DFT results

* barium titanium tantalum oxide (Ba2TiTaO6) [P4/mmm], constrained to the Ba2AlTaO6 lattice: PBEsol DOS within ~0.2 eV of EF 0.198 states/eV per atom
* AuSn2 [Pnnm], +3% biaxial strain in the (010) plane: rev-vdW-DF2 DOS within ~0.2 eV of EF 0.469 states/eV per atom, E(ε) − E(0) 5.805 meV atom⁻¹, average of the two in-plane principal stresses (tension taken as positive) 0.308 GPa
* HfCuGe [P63/mmc]: SOGGA DOS within ~0.2 eV of EF 0.349 states/eV per atom
* AlAsGa3N3 [Pm], -1.2% (001) biaxial strain: mBEEF DOS within ~0.2 eV of EF 0.048 states/eV per atom
* W-Ir-Ni compound W2IrNi [Pmm2], +3% axial strain along [100] at fixed cross-section: HSE12s DOS within ~0.2 eV of EF 0.508 states/eV per atom, mean magnitude of the group velocity on the Fermi surface 5.168 10⁵ m/s, E(ε) − E(0) 21.28 meV atom⁻¹, σ_uniaxial (tensile > 0) 15.65 GPa
* copper niobium germanide (CuNbGe) [I4/mmm]: HSE06 DOS within ~0.2 eV of EF 0.200 states/eV per atom
* Pd-Zn compound Pd3Zn [Pm-3m], -0.75% (001) biaxial strain: HSE06 DOS within ~0.2 eV of EF 0.755 states/eV per atom, mean magnitude of the group velocity on the Fermi surface 4.480 10⁵ m/s, E(ε) − E(0) -0.434 meV atom⁻¹, average of the two in-plane principal stresses (tension taken as positive) 0.624 GPa
* hexagonal magnesium diboride: optB88-vdW DOS within ~0.2 eV of EF 0.235 states/eV per atom, mean magnitude of the group velocity on the Fermi surface 8.141 10⁵ m/s
* Al2FeIr2PdTi2 [P-4m2]: LAK DOS within ~0.2 eV of EF 0.410 states/eV per atom, spin polarisation near the Fermi level 20.76 %, highest spin moment of any atom 1.945 Bohr magnetons
* strontium niobium oxide (Sr2NbO4) [I4/mmm], constrained to the Ba2NbO4 lattice: PBEsol DOS within ~0.2 eV of EF 0.462 states/eV per atom
* scandium titanium carbide (Sc2TiC2) [C2/c]: r²SCAN+SOC DOS within ~0.2 eV of EF 0.470 states/eV per atom
* Ba-Cd-Ga-Al compound BaCdGa2Al [I-4m2]: LDA DOS within ~0.2 eV of EF 0.291 states/eV per atom
* copper germanide (Cu5Ge) [R32]: r2SCAN DOS within ~0.2 eV of EF 0.273 states/eV per atom
* Sr-Mg-In compound Sr2MgIn3 [Cm]: PBEsol DOS within ~0.2 eV of EF 0.422 states/eV per atom, Voigt–Reuss–Hill shear modulus 23.76 GPa, Hill-averaged Young's modulus 58.66 GPa, Drude ħω_p (rms average over x, y and z) 2.995 eV, mean ρ0 × λ over crystal directions 27.76 10⁻¹⁶ Ω m², Poisson's ratio (Voigt–Reuss–Hill average) 0.234
* Hf-Ru compound Hf2Ru [P4/mmm]: PBEsol DOS within ~0.2 eV of EF 0.692 states/eV per atom
* lanthanum gold arsenide (LaAuAs) [P63/mmc]: r²SCAN+D3(BJ) DOS within ~0.2 eV of EF 0.776 states/eV per atom
* yttrium lutetium mercury oxide (YLuHgO2) [I4mm], constrained to the YLuAgO2 lattice: HSE06 DOS within ~0.2 eV of EF 0.172 states/eV per atom
* Mg-Sc-Ga compound MgScGa2 [P4/mmm]: MS-B86bl DOS within ~0.2 eV of EF 0.327 states/eV per atom
* Y-Cu-Au compound Y2CuAu [Fm-3m], constrained to the Y2CuGa lattice: r2SCAN DOS within ~0.2 eV of EF 0.538 states/eV per atom, mean magnitude of the group velocity on the Fermi surface 5.137 10⁵ m/s, Drude ħω_p (rms average over x, y and z) 4.471 eV, mean ρ0 × λ over crystal directions 14.74 10⁻¹⁶ Ω m²
* Mg-In compound Mg3In [P63/mmc], constrained to the Ti3In lattice: r²SCAN-L DOS within ~0.2 eV of EF 0.402 states/eV per atom
* Ba-Sr-Pd-Ag compound BaSrPdAg [Amm2], +1% (001) biaxial strain: PBEsol DOS within ~0.2 eV of EF 0.533 states/eV per atom, mean magnitude of the group velocity on the Fermi surface 4.775 10⁵ m/s, E(ε) − E(0) 0.960 meV atom⁻¹, average of the two in-plane principal stresses (tension taken as positive) 0.519 GPa
* CuGeSbTe [R3m], constrained to the CuGeAsTe lattice: r²SCAN+D3(BJ)-ATM DOS within ~0.2 eV of EF 0.143 states/eV per atom
* zirconium vanadium arsenide (ZrVAs2) [P63mc]: PBEsol+SOC (remark: not the ground state) DOS within ~0.2 eV of EF 0.993 states/eV per atom, highest spin moment of any atom 1.524 Bohr magnetons, largest magnitude of the atomic orbital moment μL 0.060 Bohr magnetons
* ordered ZrW0.5Mo1.5 [R-3m]: PBEsol DOS within ~0.2 eV of EF 0.527 states/eV per atom, Voigt–Reuss–Hill shear modulus 69.53 GPa, Hill-averaged Young's modulus 187.9 GPa, c11 302.3 GPa, c12 164.0 GPa, c13 160.7 GPa